Calculations on RuSnCaO6 [P-31c] (at 300 K) with r2SCAN (remark: metallic, and in good metals electrons carry most of the heat; the lattice part leaves out scattering by electrons, so may be too high) yield an intragrain lattice thermal conductivity along a for a grain size of 100 nm of 3.7 W m-1 K-1, a single-grain lattice thermal conductivity κ_l (b axis, 100 nm grain) of 3.7 W m-1 K-1 and a κ_L along c in a single 100 nm grain of 2.1 W m-1 K-1.
Calculations on CuGaGeS4 [I-4] (at 300 K) with r2SCAN yield an intragrain lattice thermal conductivity along a for a grain size of 100 nm of 4.3 W m-1 K-1, a single-grain lattice thermal conductivity κ_l (b axis, 100 nm grain) of 4.3 W m-1 K-1 and a κ_L along c in a single 100 nm grain of 4.9 W m-1 K-1.
Calculations on ZnNdAsO [P4/nmm] (at 300 K) with r2SCAN yield an intragrain lattice thermal conductivity along a for a grain size of 100 nm of 5.7 W m-1 K-1, a single-grain lattice thermal conductivity κ_l (b axis, 100 nm grain) of 5.7 W m-1 K-1 and a κ_L along c in a single 100 nm grain of 1.5 W m-1 K-1.
With r2SCAN, we obtain for GaNiNd3S7 [P63] (at 300 K) an intragrain lattice thermal conductivity along a for a grain size of 100 nm of 0.98 W m-1 K-1, a single-grain lattice thermal conductivity κ_l (b axis, 100 nm grain) of 0.98 W m-1 K-1 and a κ_L along c in a single 100 nm grain of 1.7 W m-1 K-1.
With r2SCAN, we obtain for simmonsite (AlLiNa2F6) (at 300 K) an intragrain lattice thermal conductivity along a for a grain size of 100 nm of 1.9 W m-1 K-1, a single-grain lattice thermal conductivity κ_l (b axis, 100 nm grain) of 1.9 W m-1 K-1 and a κ_L along c in a single 100 nm grain of 2.0 W m-1 K-1.
With r2SCAN, we obtain for Mg2CaP2 [P-3m1] (at 300 K) an intragrain lattice thermal conductivity along a for a grain size of 100 nm of 6.0 W m-1 K-1, a single-grain lattice thermal conductivity κ_l (b axis, 100 nm grain) of 6.0 W m-1 K-1 and a κ_L along c in a single 100 nm grain of 5.0 W m-1 K-1.
Calculations on Sn2Ba3O7 [I4/mmm] (at 600 K) with r2SCAN yield an intragrain lattice thermal conductivity along a for a grain size of 100 nm of 2.6 W m-1 K-1, a single-grain lattice thermal conductivity κ_l (b axis, 100 nm grain) of 2.6 W m-1 K-1 and a κ_L along c in a single 100 nm grain of 1.3 W m-1 K-1.
With r²SCAN+rVV10, we obtain for Pa2N3Cl [C2/m] (at 300 K) an intragrain lattice thermal conductivity along a for a grain size of 100 nm of 0.67 W m-1 K-1, a single-grain lattice thermal conductivity κ_l (b axis, 100 nm grain) of 6.7 W m-1 K-1 and a κ_L along c in a single 100 nm grain of 4.7 W m-1 K-1.
With r2SCAN, we obtain for Y2ZrO5 [Pnma] (at 600 K) an intragrain lattice thermal conductivity along a for a grain size of 100 nm of 2.6 W m-1 K-1, a single-grain lattice thermal conductivity κ_l (b axis, 100 nm grain) of 3.6 W m-1 K-1 and a κ_L along c in a single 100 nm grain of 3.1 W m-1 K-1.
With r²SCAN+rVV10, we obtain for CdMgSeS [R3m] (at 300 K) an intragrain lattice thermal conductivity along a for a grain size of 100 nm of 6.5 W m-1 K-1, a single-grain lattice thermal conductivity κ_l (b axis, 100 nm grain) of 6.5 W m-1 K-1 and a κ_L along c in a single 100 nm grain of 3.0 W m-1 K-1.
With r²SCAN+U, we obtain for MgCo2P2O8 [P21/c] (at 600 K) an intragrain lattice thermal conductivity along a for a grain size of 100 nm of 2.6 W m-1 K-1, a single-grain lattice thermal conductivity κ_l (b axis, 100 nm grain) of 1.7 W m-1 K-1 and a κ_L along c in a single 100 nm grain of 2.4 W m-1 K-1.
Calculations on CuCeCsS3 [Cmcm] (at 600 K) with r²SCAN+rVV10 yield an intragrain lattice thermal conductivity along a for a grain size of 100 nm of 1.3 W m-1 K-1, a single-grain lattice thermal conductivity κ_l (b axis, 100 nm grain) of 0.45 W m-1 K-1 and a κ_L along c in a single 100 nm grain of 1.2 W m-1 K-1.
With r2SCAN, we obtain for MgSn2O3 [Pnma] (at 300 K) an intragrain lattice thermal conductivity along a for a grain size of 100 nm of 1.9 W m-1 K-1, a single-grain lattice thermal conductivity κ_l (b axis, 100 nm grain) of 4.7 W m-1 K-1 and a κ_L along c in a single 100 nm grain of 1.9 W m-1 K-1.
Calculations on V4Y3GdO16 [C222] (at 600 K) with r2SCAN yield an intragrain lattice thermal conductivity along a for a grain size of 100 nm of 3.8 W m-1 K-1, a single-grain lattice thermal conductivity κ_l (b axis, 100 nm grain) of 2.7 W m-1 K-1 and a κ_L along c in a single 100 nm grain of 2.7 W m-1 K-1.
Calculations on ZnCa2O3 [Cmc21] (at 300 K) with r2SCAN yield an intragrain lattice thermal conductivity along a for a grain size of 100 nm of 5.0 W m-1 K-1, a single-grain lattice thermal conductivity κ_l (b axis, 100 nm grain) of 5.5 W m-1 K-1 and a κ_L along c in a single 100 nm grain of 12 W m-1 K-1.
Calculations on BeAs2 [C2/c] (at 600 K) with r2SCAN yield an intragrain lattice thermal conductivity along a for a grain size of 100 nm of 9.6 W m-1 K-1, a single-grain lattice thermal conductivity κ_l (b axis, 100 nm grain) of 8.8 W m-1 K-1 and a κ_L along c in a single 100 nm grain of 6.5 W m-1 K-1.